First-principles data

## barium gold nitride (Ba₂AuN) in Cmcm, #63
r²SCAN results
ΔE_f: -0.71 eV/atom

## Sr-Mg-Ag-Bi compound Sr₃Mg₂Ag₂Bi₄ in P-3m1, #164, +2.4% isotropic strain within the (0001) plane
r²SCAN results
average volume per atom: 32.2 Å^3/atom

## Nb-Mo-Al compound NbMoAl₆ in P4/mmm, #123, -4.5% strain along [001], no Poisson relaxation
r²SCAN results
electronic density of states near the Fermi level (within about 0.2 eV): 0.421 states/eV per atom
E_strained − E_unstrained: 28.74 meV/atom
uniaxial stress (tension positive): -14.10 GPa

## Ba2SrTi3O9 in Amm2, -4.5% biaxial strain in the (010) plane, other dimensions held
MACE-MPA-0 (machine-learned potential) results
E_strained − E_unstrained: 64.66 meV/atom
average in-plane stress (σ_xx + σ_yy)/2 (tensile > 0): -20.13 GPa